PBE0-D3(BJ)//ωB97X-D3(BJ) predicts that the gas-phase ion-pair formation e⁻ + AsMe2(NHtBu) → AsMe2⁻ + NHtBu⁺ (rearranged) + e⁻ (remark: not checked against measurements) has a thermodynamic threshold energy at 0 K of 6.98 eV.
ωB97M-V//ωB97X-D3(BJ) gives the gas-phase dissociative ionization e⁻ + B(NH2)(NHtBu)2 → B(NH2)(NHtBu)⁺ + NHtBu + 2 e⁻ (remark: not checked against measurements) a thermodynamic threshold energy at 0 K of 10.15 eV.
PBE0-D3(BJ)//ωB97X-D3(BJ) predicts that the gas-phase dissociative electron attachment e⁻ + Zr(NMe2)3(SMe) → Zr(NMe2)3⁻ + SMe (remark: not checked against measurements) has a thermodynamic threshold energy at 0 K of 3.70 eV.
r2SCAN-D4//ωB97X-D3(BJ) gives the gas-phase dissociative ionization e⁻ + Fe(CO)4(PMe3) → Fe(CO)3(PMe3) + CO⁺ + 2 e⁻ (remark: not checked against measurements; the double hybrid and the other functionals disagree; a ground state's spin is unsure) a thermodynamic threshold energy at 0 K of 15.98 eV.
PBE0-D3(BJ)//ωB97X-D3(BJ) gives the gas-phase dissociative electron attachment e⁻ + Hf(iPr)(NMe2)3 → Hf(NMe2)3 + iPr⁻ (remark: not checked against measurements) a thermodynamic threshold energy at 0 K of 3.31 eV.
CCSD(T)//ωB97X-D3(BJ) predicts that the reaction MoCl<sub>4</sub>Br(g) + e⁻ → MoCl<sub>4</sub>⁻(g) + Br(g) (remark: not checked against measurements; some of this molecule's thresholds have a large triples correction) has a thermodynamic threshold energy at 0 K of -1.56 eV.
PBE0-D3(BJ)//ωB97X-D3(BJ) predicts that the gas-phase ion-pair formation e⁻ + Se(NEt2)(OH) → Se(NEt2)⁺ + OH⁻ + e⁻ (remark: not checked against measurements) has a thermodynamic threshold energy at 0 K of 8.41 eV.
r2SCAN-D4//ωB97X-D3(BJ) predicts that the gas-phase dissociative electron attachment e⁻ + IrCp(vtms) → IrCp⁻ + SiMe3(vinyl) (vtms: vinyltrimethylsilane) (remark: not checked against measurements) has a thermodynamic threshold energy at 0 K of 2.26 eV.
r2SCAN-D4//ωB97X-D3(BJ) predicts that the gas-phase dissociative ionization of the Mo(CO)5–tetrahydrofuran complex to Mo(CO)5⁺, free neutral THF and 2 electrons (thf: tetrahydrofuran) (remark: not checked against measurements) has a thermodynamic threshold energy at 0 K of 9.62 eV.
r2SCAN-D4//ωB97X-D3(BJ) predicts that the gas-phase dissociative ionization e⁻ + SiF3(SMe) → SiF3 + SMe⁺ (rearranged) + 2 e⁻ (remark: not checked against measurements) has a thermodynamic threshold energy at 0 K of 11.80 eV.
CCSD(T)//ωB97X-D3(BJ) gives the gas-phase ion-pair formation e⁻ + Si(iBu)F3 → Si(iBu)F2⁺ + F⁻ + e⁻ (remark: not checked against measurements) a thermodynamic threshold energy at 0 K of 10.82 eV.
B2GP-PLYP-D3(BJ)//ωB97X-D3(BJ) predicts that the gas-phase ion-pair formation e⁻ + P(NMe2)2 → P(NMe2)⁻ + NMe2⁺ (rearranged) + e⁻ (remark: not checked against measurements) has a thermodynamic threshold energy at 0 K of 7.90 eV.
PBE0-D3(BJ)//ωB97X-D3(BJ) gives the gas-phase dissociative electron attachment e⁻ + TeMe(OSiMe3) → TeMe + OSiMe3⁻ (remark: not checked against measurements) a thermodynamic threshold energy at 0 K of -0.09 eV.
PBE0-D3(BJ)//ωB97X-D3(BJ) gives the gas-phase ion-pair formation e⁻ + SeH(NMe2) → SeH⁻ + NMe2⁺ (rearranged) + e⁻ (remark: not checked against measurements) a thermodynamic threshold energy at 0 K of 5.75 eV.
PBE0-D3(BJ)//ωB97X-D3(BJ) gives the gas-phase dissociative electron attachment e⁻ + La(NMe2)2(OH) → La(NMe2)(OH)⁻ + NMe2 (remark: not checked against measurements) a thermodynamic threshold energy at 0 K of 2.67 eV.
CCSD(T)//ωB97X-D3(BJ) gives the gas-phase dissociative ionization e⁻ + PdCp(OH) → PdCp + OH⁺ + 2 e⁻ (remark: not checked against measurements; a ground state's spin is unsure; a structure keeps a stray imaginary mode) a thermodynamic threshold energy at 0 K of 15.71 eV.
ωB97M-V//ωB97X-D3(BJ) predicts that the gas-phase dissociative ionization e⁻ + Cr(CO)5(NCMe) → Cr(CO)5 + MeCN⁺ + 2 e⁻ (NCMe: acetonitrile) (remark: not checked against measurements) has a thermodynamic threshold energy at 0 K of 13.07 eV.
B2GP-PLYP-D3(BJ)//ωB97X-D3(BJ) gives dissociative electron attachment to gas-phase AsH<sub>2</sub>(NiPr<sub>2</sub>) producing AsH<sub>2</sub>⁻ and NiPr<sub>2</sub> (remark: not checked against measurements) a thermodynamic threshold energy at 0 K of 1.06 eV.
CCSD(T)//ωB97X-D3(BJ) predicts that the gas-phase dissociative electron attachment e⁻ + InCl3(NCMe) → InCl2(NCMe) + Cl⁻ (NCMe: acetonitrile) (remark: not checked against measurements) has a thermodynamic threshold energy at 0 K of 0.48 eV.
CCSD(T)//ωB97X-D3(BJ) gives the gas-phase ion-pair formation e⁻ + SnMe3(NCO) → SnMe2(NCO)⁺ + CH3⁻ + e⁻ (remark: not checked against measurements) a thermodynamic threshold energy at 0 K of 9.93 eV.
CCSD(T)//ωB97X-D3(BJ) gives the gas-phase dissociative electron attachment e⁻ + S(NMe2)2 → S(NMe2)⁻ + NMe2 (remark: not checked against measurements) a thermodynamic threshold energy at 0 K of 0.88 eV.
r2SCAN-D4//ωB97X-D3(BJ) gives the gas-phase ion-pair formation e⁻ + TeMePh → TeMe⁻ + Ph⁺ + e⁻ (remark: not checked against measurements) a thermodynamic threshold energy at 0 K of 9.12 eV.
ωB97M-V//ωB97X-D3(BJ) gives the gas-phase dissociative electron attachment e⁻ + MoO2H(iPr-amd) → MoO2(iPr-amd) + H⁻ (iPr-amd: N,N'-diisopropylacetamidinato) (remark: not checked against measurements) a thermodynamic threshold energy at 0 K of 1.62 eV.
CCSD(T)//ωB97X-D3(BJ) gives gas-phase dissociative electron capture by Sn(O<sub>2</sub>CH)<sub>2</sub> to give O<sub>2</sub>CH and the rearranged Sn(O<sub>2</sub>CH)⁻ anion (remark: not checked against measurements) a thermodynamic threshold energy at 0 K of 3.43 eV.